First-principles data

ordered Hg0.2Zn0.8Te (R3m, rhombohedral) was studied in DFT (r2SCAN), where its electron band mass equals 0.08 m_e.
RbAlBr6 (P1, triclinic) was studied in hybrid DFT (HSE06) (remark: doubtful), where its electron band mass equals 2.25 m_e.
Within DFT (r2SCAN), Li2Ag2TiS4 (C222) is found to have an electron band mass of 1.57 m_e.
CsInCl2 (C2/c, monoclinic) was studied in DFT (r2SCAN), where its electron band mass equals 0.66 m_e.
MgCdZn4Se2Te4 (C222) was studied in HSE12, where its electron band mass equals 0.14 m_e.
Pb2SiO4 (I4/mmm, tetragonal) was studied in DFT-PBEsol, where its electron band mass equals 0.32 m_e.
RbGaBr3 (C2/m, monoclinic) was studied in r²SCAN+D3(BJ)-ATM, where its electron band mass equals 0.71 m_e.
Within MS1, CaGaAlTe4 (P4/nbm, tetragonal) is found to have an electron band mass of 0.25 m_e.
CsLiPtF6 (P312, trigonal) was studied in DFT-PBEsol (remark: doubtful), where its electron band mass equals 4.45 m_e.
Ba3As5PN8O6 (P1, triclinic) was studied in DFT-PBEsol (remark: doubtful: the cell isn't fully relaxed), where its electron band mass equals 0.45 m_e.
MgCd3Hg2S6 (P3m1, trigonal) was studied in DFT-PBEsol, where its electron band mass equals 0.08 m_e.
Within r²SCAN+D3(BJ)-ATM, K2NaAg3Sb2 (R-3m) is found to have an electron band mass of 0.34 m_e.